Calculated properties

crystal	symmetry	method	result
Bi2 S2 Sb2 Se1 Te3	Cm, no. 8	rev-vdW-DF2	mean distance from Te to its 3 nearest neighbours 3.123 Å; mean distance from Se to its 3 nearest neighbours 2.863 Å
TiCr2TeS5	Cm	rVV10	mean distance from Te to its 3 nearest neighbours 2.777 Å; mean distance from S to its 3 nearest neighbours 2.394 Å
Bi1 S1 Sb1 Te2	Cm, no. 8	rev-vdW-DF2	mean distance from Te to its 3 nearest neighbours 3.099 Å
NbTi2Te5Se	Cm	r2SCAN+rVV10	mean distance from Te to its 3 nearest neighbours 2.780 Å; mean distance from Se to its 3 nearest neighbours 2.561 Å
ordered As2Te0.5S2.5	Cm, no. 8	r2SCAN+D3(BJ)	mean distance from Te to its 3 nearest neighbours 2.734 Å; mean distance from S to its 3 nearest neighbours 2.511 Å
Sb2 Se1 Te2	Cm, no. 8	r2SCAN+D3(BJ)	mean distance from Te to its 3 nearest neighbours 3.012 Å; mean distance from Se to its 3 nearest neighbours 2.918 Å